Computed values

r2SCAN+rVV10 run on NdGa₂(10-11)/TlSbTe₂(0001) (remark: this method failed a lab check: work of separation) finished: work of separation = 0.572 J/m²
r2SCAN+rVV10 run on RuIn₃(001)/rhombohedral Al₂O₃(01-12) finished: work of separation = 0.937 J/m², shortest distance across = 2.19 Å, interface dipole = -0.0149 eV
r2SCAN+rVV10 with HSE06 band edges run on GeSe(001)/FeS₂(100) interface finished: valence offset (film less substrate) = 1.10 eV, conduction offset (film less substrate) = 0.196 eV
r2SCAN+rVV10 run on zinc-blende GaAs in F-43m, (100) surface finished: surface energy = 1.11 J/m2; vs lab value: GaAs (zinc-blende, F-43m): surface energy = 0.86 J/m² ((110) face)
r2SCAN+rVV10 run on LaTe(100)/RuO₂(110) finished: work of separation = 3.29 J/m², shortest distance across = 2.34 Å, contact potential = -2.40 eV
r2SCAN+rVV10 with HSE06 band edges run on HfSe2 on PtSeTe (remark: unreliable, as it has next to no gap) finished: electron barrier from the lower sheet into the upper = -0.932 eV
r2SCAN+rVV10 with HSE06 band edges run on LaSe(100)/Ba₂ZrO₄(001) interface, coincidence cell 2 (remark: this method failed a lab check: a barrier's change between two metals on one substrate) finished: electron barrier = 0.444 eV, hole barrier = 4.17 eV
r2SCAN run on amorphous SiO₂/HfO₂ interface modified by an oxide layer of 75 at.% Ca and 25 at.% Ge on a cation basis (remark: a learned potential made the glass) finished: threshold shift = -0.713 V, added thickness = 2.17 Å, energy per cation from its crystalline oxide = -0.541 eV
r2SCAN+rVV10 run on Fe₃Al₂Si₄(010)/Au(110) finished: work of separation = 3.14 J/m², shortest distance across = 2.50 Å, contact potential = -0.917 eV
r2SCAN+rVV10 run on Pm-3m VTc(110) on Ia-3 In2O3(110) (remark: this method failed a lab check: work of separation) finished: work of separation = 3.02 J/m²
r2SCAN+rVV10 run on TiN(100)/hexagonal CdSe(10-10) finished: shortest distance across = 2.39 Å, interface dipole = -1.73 eV
r2SCAN+rVV10 with HSE06 band edges run on KNdS₂(10-14)/CdZnTe₂(112) [zincblende (110)] interface (remark: 4f levels left out) finished: valence offset (film less substrate) = -1.14 eV, conduction offset (film less substrate) = 0.403 eV
r2SCAN+rVV10 with HSE06 band edges run on Al(110)/CaB₂O₄(001) interface (remark: this method failed a lab check: a barrier's change between two metals on one substrate) finished: electron barrier = 2.19 eV, hole barrier = 5.03 eV
r2SCAN+rVV10 run on Mg₂SiO₄(010)/rhombohedral Al₂O₃(01-12) finished: work of separation = 2.11 J/m², shortest distance across = 1.81 Å, interface dipole = -0.0524 eV
r2SCAN+rVV10 with HSE06 band edges run on Fm-3m Al(100) on I-43d Bi4Si3O12(100) (remark: this method failed a lab check: a barrier's change between two metals on one substrate) finished: electron barrier = 2.04 eV, hole barrier = 2.79 eV
r2SCAN+rVV10 run on TiRe(100)/ZnIn₂Te₄(100) finished: shortest distance across = 2.69 Å, interface dipole = -0.715 eV
r2SCAN+rVV10 run on Ba₃W₂O₉(11-23)/Lu₂Si₂O₇(010) finished: work of separation = 1.24 J/m², shortest distance across = 2.01 Å, interface dipole = 0.529 eV
r2SCAN+rVV10 run on Pt(110)/Co₂FeSi(110) finished: work of separation = 4.83 J/m², shortest distance across = 2.40 Å, contact potential = 0.476 eV
r2SCAN run on titanium nitride (TiN) finished: strain at the best match to 4H-SiC(0001) that keeps its symmetry = 2.8 %, smallest cell that fits 4H-SiC(0001) within 2% = 98 Å², strain at the best simple match to 4H-SiC(0001) that keeps its symmetry = 2.8 %, strain at the best simple match to 4H-SiC(0001) = 2.8 %
r2SCAN+rVV10 with HSE06 band edges run on SrTl(100)/Ca₂Ge(001) interface (remark: this method failed a lab check: a barrier's change between two metals on one substrate) finished: electron barrier = 0.653 eV, hole barrier = 0.0413 eV
r2SCAN+rVV10 run on ZrSiS(001)/LiGa(100) finished: work of separation = 0.650 J/m², shortest distance across = 2.32 Å, contact potential = 1.03 eV
r2SCAN+rVV10 run on Dy(10-10)/GeSe(100), coincidence cell 3 (remark: this method failed a lab check: work of separation) finished: work of separation = 2.29 J/m²
r2SCAN run on amorphous Y₀.₇Ti₀.₃O₁.₆₅ gate dielectric on GaN (remark: a learned potential made the glass) finished: insulator density = 4.67 g/cm³, insulator's optical permittivity = 4.08
r2SCAN+rVV10 run on YPtSb(110)/trigonal SiO₂(01-11) finished: work of separation = 1.48 J/m², shortest distance across = 2.15 Å, interface dipole = -0.476 eV
r2SCAN+rVV10 run on bilayer with W₀.₂₅Mo₀.₇₅Se₂ on top of HfNI finished: binding energy = 16.4 meV/Å², spacing = 3.67 Å, interface dipole = 0.0948 eV
r2SCAN+rVV10 run on GeS(001)/monoclinic BiVO₄(010) finished: work of separation = 0.356 J/m², shortest distance across = 2.00 Å, interface dipole = -0.418 eV
r2SCAN+rVV10 with HSE06 band edges run on Ni₂Si(100)/YF₃(101) interface (remark: this method failed a lab check: a barrier's change between two metals on one substrate) finished: electron barrier = 3.13 eV, hole barrier = 7.18 eV
r2SCAN+rVV10 run on NaCl(100)/KI(100) finished: work of separation = 0.183 J/m², shortest distance across = 3.19 Å, interface dipole = -0.0581 eV
r2SCAN+rVV10 with HSE06 band edges run on bilayer with Cu₂WS₄ on top of MoSi₂N₄ finished: electron barrier from the lower sheet into the upper = -0.314 eV
r2SCAN run on CuZrSi₂ in P4/nmm, tetragonal finished: bulk modulus = 137 GPa
r2SCAN+rVV10 run on Ti₃Al(10-10)/FeAl₃Si₂(100) finished: work of separation = 3.56 J/m², shortest distance across = 2.47 Å, contact potential = -0.960 eV
r2SCAN+rVV10 run on In(101)/LaMg₂(110), coincidence cell 2 finished: work of separation = 2.02 J/m², shortest distance across = 2.93 Å, contact potential = 0.842 eV